- orthorhombic TiTaPt2AlCu3 (Pmm2, no. 25), biaxially strained by -2% in the (001) plane: r²SCAN DOS near EF (about ±0.2 eV) 0.592 states/eV per atom, energy relative to the unstrained structure 5.440 meV/atom, average in-plane stress (σxx + σyy)/2 (tensile > 0) -3.088 GPa